Within r2SCAN meta-GGA, Ge<sub>4</sub>Sn<sub>5</sub> (P-3) is found to have an E<sub>f</sub> of 0.0 eV per atom.
CuFFeH<sub>2</sub>O<sub>3</sub> (P1) was studied in r2SCAN+U+rVV10, where its E<sub>f</sub> equals -1.4 eV per atom.
InO<sub>6</sub>RhV (P-1) was studied in r2SCAN meta-GGA, where its E<sub>f</sub> equals -1.6 eV per atom.
Within r2SCAN+rVV10, CGa (P-1) is found to have an E<sub>f</sub> of 0.0 eV per atom.
Within r2SCAN+U, CaMoNiO<sub>6</sub> (Pc) is found to have an E<sub>f</sub> of -2.0 eV per atom.
Within r2SCAN meta-GGA, Mg2Zn2SiN4 (Pca21) is found to have an E<sub>f</sub> of -0.8 eV per atom.
Within r2SCAN+rVV10, ThZr2Se3S3 (C2/m) is found to have an E<sub>f</sub> of -1.8 eV per atom.
Within r2SCAN meta-GGA, Al<sub>5</sub>Be<sub>20</sub>Mn<sub>3</sub>Ni<sub>2</sub> (Cmc2<sub>1</sub>) is found to have an E<sub>f</sub> of -0.2 eV per atom.
CuAuTa2Se5 (Pm) was studied in r2SCAN+rVV10, where its E<sub>f</sub> equals -0.7 eV per atom.
O<sub>5</sub>SrV<sub>2</sub> (C2/c) was studied in r2SCAN+U, where its E<sub>f</sub> equals -2.8 eV per atom.
Within r2SCAN meta-GGA, HfN<sub>5</sub>SrY<sub>3</sub> (R3m) is found to have an E<sub>f</sub> of -1.8 eV per atom.
AlMgN<sub>3</sub>Sr<sub>2</sub> (P2<sub>1</sub>/c) was studied in r2SCAN meta-GGA, where its E<sub>f</sub> equals -1.1 eV per atom.
Within r2SCAN meta-GGA, Ti2MoMn (Fm-3m) is found to have an E<sub>f</sub> of -0.1 eV per atom.
BBi (P-1) was studied in r2SCAN+rVV10, where its E<sub>f</sub> equals 0.1 eV per atom.
NdSbTi<sub>5</sub> (I4mm) was studied in r2SCAN meta-GGA, where its E<sub>f</sub> equals -0.1 eV per atom.
Within r2SCAN+U, TiNb2O4 (P-1) is found to have an E<sub>f</sub> of -2.7 eV per atom.
B<sub>4</sub>Ru<sub>5</sub>Ti<sub>2</sub> (Pbam) (nonmagnetic calculation) was studied in r2SCAN meta-GGA, where its E<sub>f</sub> equals -0.6 eV per atom.
Within r2SCAN+rVV10, Au<sub>2</sub>O<sub>5</sub>Pt (P2<sub>1</sub>/c) is found to have an E<sub>f</sub> of -0.3 eV per atom.
AgLa<sub>2</sub>Nb (Pmma) was studied in r2SCAN meta-GGA, where its E<sub>f</sub> equals 0.1 eV per atom.
Within r2SCAN+rVV10, IO<sub>12</sub>SbTe<sub>2</sub> (P-1) is found to have an E<sub>f</sub> of -0.9 eV per atom.
TaMn2B4 (Immm) was studied in r2SCAN meta-GGA, where its E<sub>f</sub> equals -0.6 eV per atom.
Within r2SCAN meta-GGA, BaCo<sub>2</sub>N<sub>2</sub>Sn (P1) is found to have an E<sub>f</sub> of -0.2 eV per atom.
NaLi3Mo2Tc2O12 (Pn-3) was studied in r2SCAN+U, where its E<sub>f</sub> equals -2.0 eV per atom.
B<sub>4</sub>C<sub>2</sub>Th (I4/mmm) (nonmagnetic calculation) was studied in r2SCAN meta-GGA, where its E<sub>f</sub> equals -0.2 eV per atom.
Within r2SCAN meta-GGA, MoO<sub>6</sub>Zn<sub>3</sub> (P31m) is found to have an E<sub>f</sub> of -1.7 eV per atom.
Within r2SCAN meta-GGA, O<sub>4</sub>Y<sub>3</sub> (C2/m) is found to have an E<sub>f</sub> of -3.6 eV per atom.
In<sub>2</sub>Si (Cmcm) was studied in r2SCAN meta-GGA, where its E<sub>f</sub> equals 0.2 eV per atom.
Co<sub>6</sub>Ge<sub>2</sub>Mn<sub>3</sub>P (Immm) was studied in r2SCAN meta-GGA, where its E<sub>f</sub> equals -0.3 eV per atom.
As<sub>4</sub>CoPd<sub>3</sub>Sr<sub>4</sub> (P6<sub>3</sub>/mmc) was studied in DFT (PBEsol), where its E<sub>f</sub> equals -0.9 eV per atom.
Li<sub>6</sub>SiTi (P4/mbm) was studied in r2SCAN meta-GGA, where its E<sub>f</sub> equals -0.1 eV per atom.
Within r2SCAN+rVV10, AgAlNi<sub>4</sub>Zn<sub>4</sub> (P4/mmm) is found to have an E<sub>f</sub> of -0.3 eV per atom.
Within r2SCAN meta-GGA, GeS<sub>3</sub>Tl<sub>2</sub> (Cmc2<sub>1</sub>) is found to have an E<sub>f</sub> of -0.4 eV per atom.